Computed values

NbCr2 on a 6H-SiC(0001) substrate | r2SCAN | interface energy E_int: 1.66 J/m²